Simulation summary

formula & symmetry & functional & shortest Nb–O bond length [Å] & shortest U–O bond length [Å] & shortest Rb–O bond length [Å] \\
\hline
Rb$_2$U$_3$NbO$_{12}$ & C2/m, monoclinic & r2SCAN+U & 1.98 & 2.06 & 3.07 \\